{"compound": "hafnium monosilicide", "space_group": "Cmmm", "method": "PBEsol", "DOS near EF (about ±0.2 eV) [states/eV per atom]": 0.416}
{"compound": "CaRuO2S", "space_group": "P4/mmm", "method": "AM05", "DOS near EF (about ±0.2 eV) [states/eV per atom]": 0.544}
{"compound": "TaAg intermetallic", "space_group": "Cmmm", "system": "keeping the WAg lattice", "method": "AM05", "DOS near EF (about ±0.2 eV) [states/eV per atom]": 0.628, "Fermi velocity averaged over the Fermi surface [10⁵ m/s]": 6.109}
{"compound": "EuGe2-type calcium disilicide", "space_group": "P-3m1", "system": "biaxially strained by -0.75% in the (11-20) plane", "method": "PBEsol", "DOS near EF (about ±0.2 eV) [states/eV per atom]": 0.203, "Fermi velocity averaged over the Fermi surface [10⁵ m/s]": 6.488, "strain energy [meV atom⁻¹]": 1.020, "avg. in-plane stress (+ = tension) [GPa]": -0.933}
{"compound": "Nb2HfSi6 (niobium hafnium silicide)", "space_group": "C222", "system": "keeping the Nb2VSi6 lattice", "method": "revPBE", "DOS near EF (about ±0.2 eV) [states/eV per atom]": 0.222}
{"compound": "ordered W0.5Mo0.5S3", "space_group": "Amm2", "system": "biaxially strained by +3% in the (001) plane", "method": "r2SCAN", "DOS near EF (about ±0.2 eV) [states/eV per atom]": 0.251}
{"compound": "δ′-niobium mononitride", "space_group": "P6_3/mmc", "system": "uniaxial [0001] strain of +2.4%", "method": "PBE", "DOS near EF (about ±0.2 eV) [states/eV per atom]": 0.192, "Fermi velocity averaged over the Fermi surface [10⁵ m/s]": 4.254, "strain energy [meV atom⁻¹]": 10.29, "σ_uniaxial (tensile > 0) [GPa]": 12.71}
{"compound": "Co2Pd", "space_group": "P-3m1", "method": "PBE", "DOS near EF (about ±0.2 eV) [states/eV per atom]": 0.886, "Fermi velocity averaged over the Fermi surface [10⁵ m/s]": 3.659, "spin polarisation near the Fermi level [%]": -61.88, "largest on-site spin moment [Bohr magnetons]": 1.843}
{"compound": "osmium monosilicide", "space_group": "P6_3/mmc", "system": "from an initial WZ structure", "method": "LDA", "remark": "doubtful", "DOS near EF (about ±0.2 eV) [states/eV per atom]": 0.429}
{"compound": "BeZn2Se3 (beryllium zinc selenide)", "space_group": "Immm", "method": "PBEsol", "remark": "doubtful", "DOS near EF (about ±0.2 eV) [states/eV per atom]": 0.215}
{"compound": "NiAgCu2 intermetallic", "space_group": "I-4m2", "system": "uniaxial [110] strain of +2.4%", "method": "SCAN", "DOS near EF (about ±0.2 eV) [states/eV per atom]": 0.441, "Fermi velocity averaged over the Fermi surface [10⁵ m/s]": 5.955}
{"compound": "SnZnTe2", "space_group": "R-3m", "method": "PBE", "DOS near EF (about ±0.2 eV) [states/eV per atom]": 0.321, "Fermi velocity averaged over the Fermi surface [10⁵ m/s]": 7.700}
{"compound": "iron monoboride", "space_group": "Pnma", "system": "spin-paired calculation", "method": "PW91", "DOS near EF (about ±0.2 eV) [states/eV per atom]": 1.201}
{"compound": "ditungsten nitride", "space_group": "P-31m", "system": "biaxially strained by -1% in the (0001) plane", "method": "optB88-vdW", "remark": "doubtful", "DOS near EF (about ±0.2 eV) [states/eV per atom]": 0.620}
{"compound": "GaAlNAs", "space_group": "P3m1", "system": "+4.5% uniaxial strain along [1-100], other dimensions held", "method": "rev-vdW-DF2", "DOS near EF (about ±0.2 eV) [states/eV per atom]": 0.132, "σ_uniaxial (tensile > 0) [GPa]": 4.348}
{"compound": "Co", "space_group": "Cmcm", "method": "LDA", "DOS near EF (about ±0.2 eV) [states/eV per atom]": 1.441, "Fermi velocity averaged over the Fermi surface [10⁵ m/s]": 2.734, "spin polarisation near the Fermi level [%]": -4.94, "largest on-site spin moment [Bohr magnetons]": 1.310, "total energy with respect to the I4/mmm structure [meV atom⁻¹]": 143.4, "measured": "Co (phase not stated): ordered moment 1.71 μB (for Co, spin moment, 3d plus 4s, neutron diffraction)"}